Pd [Fm-3m]
functional: DFT (PBEsol)
remark: doubtful
density of states within about 0.4 eV of the Fermi energy: 1.586 states/eV per atom

alpha-NiS [P63/mmc]
functional: WC
density of states within about 0.4 eV of the Fermi energy: 0.722 states/eV per atom

NbRuO<sub>4</sub> [Cmmm, orthorhombic], nitrogen-for-oxygen substitution (next to 2 Nb and 1 Ru), substitution level 1/16
functional: PW91
density of states within about 0.4 eV of the Fermi energy: 0.616 states/eV per atom

Hf8Al3Ge [P422]
functional: DFT (PBEsol)
density of states within about 0.4 eV of the Fermi energy: 0.831 states/eV per atom

Sn4As3 [R-3m]
functional: r2SCAN meta-GGA
density of states within about 0.4 eV of the Fermi energy: 0.305 states/eV per atom

C15 V<sub>2</sub>Zr [Fd-3m, cubic], neutral antisite zirconium on the vanadium sublattice, calculated in a cell of 24 atoms
functional: AM05
density of states within about 0.4 eV of the Fermi energy: 1.752 states/eV per atom

In4Te3 [R-3m], neutral In vacancy (next to 3 In and 3 Te), 28-atom cell
functional: RPBE
density of states within about 0.4 eV of the Fermi energy: 0.420 states/eV per atom

Co<sub>2</sub>LaGe<sub>2</sub> [I4/mmm, tetragonal]
functional: DFT-LDA
density of states within about 0.4 eV of the Fermi energy: 0.891 states/eV per atom

Ti<sub>4</sub>CN [Cmmm, orthorhombic], neutral nitrogen vacancy defect, calculated in a cell of 24 atoms
functional: DFT-LDA
density of states within about 0.4 eV of the Fermi energy: 0.722 states/eV per atom

PdSi [P213], As substituting for Si, 1 in 16
functional: revTPSS
density of states within about 0.4 eV of the Fermi energy: 0.375 states/eV per atom

Al<sub>2</sub>Hf<sub>6</sub>CN [C2/m, monoclinic], neutral hafnium vacancy defect (next to 1 C and 1 N), calculated in a cell of 30 atoms
functional: DFT (PBEsol)
density of states within about 0.4 eV of the Fermi energy: 0.603 states/eV per atom

PdNiPt<sub>2</sub>Ir<sub>4</sub>Si<sub>8</sub> [Cm, monoclinic]
functional: DFT (PBEsol)
density of states within about 0.4 eV of the Fermi energy: 0.215 states/eV per atom
enthalpy of mixing ΔH<sub>mix</sub> from the Pm end members Ir<sub>2</sub>PtPdSi<sub>4</sub> and Ir<sub>2</sub>PtNiSi<sub>4</sub>: 0.924 meV atom⁻¹